Calculated properties

Mg2Zn2TeSe3 [Fmm2]
functional: DFT (PBE)
length of lattice vector a: 8.435 Å
b: 8.474 Å
lattice parameter c: 12.00 Å
ρ: 4.212 g/cc
average nearest-neighbor distance ⟨dNN⟩: 2.549 Å
distance from zinc to the closest atom in its first coordination shell: 2.500 Å

Co4Ni3Cu [Pmmm], -3% uniaxial strain along [010]
functional: DFT-LDA
length of lattice vector a: 3.438 Å
b: 3.407 Å
lattice parameter c: 6.880 Å
ρ: 9.794 g/cc
average nearest-neighbor distance ⟨dNN⟩: 2.408 Å
distance from cobalt to the closest atom in its first coordination shell: 2.399 Å

Hf2ZrTiO8 [P-42m]
functional: DFT (PBE)
length of lattice vector a: 5.079 Å
lattice parameter c: 5.092 Å
ρ: 7.890 g/cc
average nearest-neighbor distance ⟨dNN⟩: 2.005 Å
distance from zirconium to the closest atom in its first coordination shell: 2.119 Å
distance from Zr to its farthest first-shell neighbor: 2.334 Å

HfZr3S2Se6 [Pm], +1.5% uniaxial strain along [010]
functional: PBE+D3(BJ)
length of lattice vector a: 6.391 Å
b: 3.763 Å
lattice parameter c: 11.96 Å
ρ: 5.718 g/cc
average nearest-neighbor distance ⟨dNN⟩: 2.613 Å
distance from hafnium to the closest atom in its first coordination shell: 2.544 Å

Mn4GaAlB4 [C2/m], +1.5% isotropic strain within the (010) plane
functional: DFT (PBE)
length of lattice vector a: 5.879 Å
b: 5.640 Å
lattice parameter c: 5.871 Å
ρ: 6.339 g/cc
average nearest-neighbor distance ⟨dNN⟩: 2.028 Å
distance from gallium to the closest atom in its first coordination shell: 2.375 Å

Ta3Nb3Ga2 [Pmm2], -1% [100] uniaxial strain
functional: DFT (PBEsol)
length of lattice vector a: 5.017 Å
b: 5.195 Å
lattice parameter c: 5.144 Å
ρ: 11.90 g/cc
average nearest-neighbor distance ⟨dNN⟩: 2.600 Å
distance from niobium to the closest atom in its first coordination shell: 2.483 Å

CsHgAs3O6 [R3]
functional: r2SCAN meta-GGA
length of lattice vector a: 9.802 Å
lattice parameter c: 7.964 Å
ρ: 4.919 g/cc
average nearest-neighbor distance ⟨dNN⟩: 1.906 Å
distance from oxygen to the closest atom in its first coordination shell: 1.681 Å
distance from O to its farthest first-shell neighbor: 1.824 Å

TaWS4 [Cm], +1.2% [100] uniaxial strain
functional: PBE+D3(BJ)
length of lattice vector a: 12.19 Å
b: 3.225 Å
lattice parameter c: 11.21 Å
ρ: 7.531 g/cc
average nearest-neighbor distance ⟨dNN⟩: 2.428 Å
distance from tungsten to the closest atom in its first coordination shell: 2.407 Å